First-principles data

Crystal; Case; Method; Zero-point correction to the adsorption energy before reaction [eV]; Zero-point correction to the reaction energy (from the separated reactants to the product) [eV]
Si(100)-(2×1), with one F on each dimer atom; "etch step F2(g) → F (on a further Si) + F (on its neighbour Ge and a further Si), with the surface's Ge-Si parted (the first reaction of F2 near the Si-Ge back bond of (*Ge)2SiF2; once the site has reacted with 1 F2; Ge in place of two of the site's Si neighbours), 1.18 nm² cell"; r2SCAN+rVV10; 0.02; 0.05